Ba3SrNb2O9 [P-3m1], K on the Ba site (K_Ba) (12-fold site), 1-in-6 replacement
functional: PET-OMat-S (machine-learned potential)
substitution energy: 3.82 eV

As3SbSeTe5 [P1], I substituting for Te (site 4 of 5), 1 in 15
functional: PET-OMat-S (machine-learned potential)
remark: doubtful: it relaxed to a cell whose proportions differ from the given one's by over 8%
substitution energy: -0.28 eV

HfPtSi [Pnma], Ti on the Hf site (Ti_Hf), 1-in-8 replacement
functional: LDA
remark: doubtful: it includes the strain energy of another functional's geometry
substitution energy: 0.36 eV

ordered W0.5Mo0.5SSe [P-6m2], Te on the Se site (Te_Se), 1-in-8 replacement
functional: SevenNet-l3i5+D3(BJ) (machine-learned potential)
substitution energy: 0.91 eV

ordered Ga1.5Al0.5O3 [Cm], Si on the Ga site (Si_Ga) (site 2 of 3), 1-in-9 replacement
functional: RPBE
remark: doubtful: it includes the strain energy of another functional's geometry
substitution energy: -0.72 eV

MoSSe [R3m], Br on the S site (Br_S), -3% biaxial strain in the (0001) plane (indexed on the ordered cell), 1 in 12
functional: LDA
remark: doubtful: it includes the strain energy of another functional's geometry
substitution energy: 1.47 eV

Li [P-3m1], substitutional Ag atom (Ag_Li), 1-in-72 replacement
functional: r²SCAN
remark: doubtful: it includes the strain energy of another functional's geometry
substitution energy: -0.39 eV

KLiTaNbO6 [R3], Ba substituting for K, 1 in 4
functional: PBEsol
remark: doubtful
substitution energy: -1.82 eV

Ge2Sc2SeTe4 [Cm], Pb substituting for Sc (next to 2 Se and 4 Te), 1 in 8
functional: r2SCAN+rVV10
remark: doubtful: it includes the strain energy of another functional's geometry
substitution energy: 2.85 eV

GeSi2 [P-3m1], Co on the Si site (Co_Si) (next to 1 Ge and 3 Si), -1.2% (0001) biaxial strain ({111} of the parent cubic lattice), 1 out of 36 replaced
functional: r2SCAN+rVV10
remark: doubtful
substitution energy: 1.62 eV

SnGeSb2Te5 [Cm], Cl on the Te site (Cl_Te) (site 2 of 5), 1-in-20 replacement
functional: r²SCAN
substitution energy: -1.04 eV

Sr2SnS4 [Ama2], Ga substituting for Sn, 1 in 4
functional: SevenNet-l3i5 (machine-learned potential)
substitution energy: -0.07 eV

PbSn2O3 [P2_1/m], Bi on the Sn site (Bi_Sn) (site 2 of 2), 1-in-8 replacement
functional: MACE-MPA-0 (machine-learned potential)
remark: doubtful: it includes the strain energy of another functional's geometry
substitution energy: 1.03 eV

AlB2-type TaB2 [P6/mmm], Pb on the Ta site (Pb_Ta), 1-in-8 replacement
functional: r²SCAN
substitution energy: 8.48 eV

ordered Ge0.25Si0.75O2 [Cmmm], P on the O site (P_O) (site 1 of 3), 1-in-16 replacement
functional: PBEsol
substitution energy: 8.72 eV

cubic Laves phase ScFe2, Ta on the Sc site (Ta_Sc), 1-in-8 replacement
functional: SevenNet-l3i5 (machine-learned potential)
substitution energy: 0.21 eV

Ga5AlSb6 [P3m1], Pb on the Ga site (Pb_Ga) (site 4 of 5), 1-in-15 replacement
functional: PBE
remark: doubtful
substitution energy: 0.95 eV

ordered In0.25Ga0.75Se [P3m1], Si on the Ga site (Si_Ga) (site 2 of 3), 1-in-12 replacement
functional: LDA
remark: doubtful: it includes the strain energy of another functional's geometry
substitution energy: 1.56 eV

MoRu [P-6m2], W substituting for Mo, 1 in 18
functional: PBEsol
substitution energy: 0.04 eV

CuAu-I ordered InGaAs2 [P-4m2], S substituting for As, 1 in 16
functional: PBEsol
remark: doubtful: it includes the strain energy of another functional's geometry
substitution energy: -0.03 eV

Cd2HgS3 [Cm], Sb on the S site (Sb_S) (next to 2 Cd and 2 Hg), 1-in-15 replacement
functional: PBE
substitution energy: 2.00 eV

Hf2CN [P-3m1], Bi on the Hf site (Bi_Hf), 1-in-18 replacement
functional: PBEsol
substitution energy: 7.01 eV

Cd2ZrO4 [I41/amd], Cl substituting for O, 1 in 16
functional: revTPSS
remark: doubtful: it includes the strain energy of another functional's geometry
substitution energy: 2.34 eV

Heusler MnFe2Al [Fm-3m], Mo on the Fe site (Mo_Fe), 1-in-16 replacement
functional: PET-OMat-S (machine-learned potential)
remark: not the ground state
substitution energy: 0.87 eV